DFT results

According to r²SCAN, the Ag-Ga-Al compound Ag$_8$GaAl$_2$ [C2/m] has a colour CIELAB (L*) of 87, a colour CIELAB (a*) of 3, a colour CIELAB (b*) of 3 and a colour CIELAB (C*) of 4.
At the r2SCAN+rVV10 level, In$_2$S$_3$ (indium(III) sulfide) [P6$_1$] shows a hole mass (in the ab plane) of 3.9 m_e and a hole mass (along c) of 2.6 m_e.
At the r2SCAN shifted to the HSE06 gap level, Ag$_2$AuGaF$_6$ (silver gold gallium fluoride) [C2/m] shows a refractive index at 589 nm (perpendicular to the bc plane) of 1.81, a refractive index at 589 nm (along b) of 1.87 and a refractive index at 589 nm (along c) of 2.14.
At the r2SCAN+rVV10 level, Cs$_2$FN$_2$ [C2/m] shows an elastic constant (C44) of 17.5 GPa, an elastic constant (C55) of 20.2 GPa, an elastic constant (C66) of 9.3 GPa, an elastic constant (C15) of -8.8 GPa, an elastic constant (C25) of 9.9 GPa and an elastic constant (C35) of -0.5 GPa.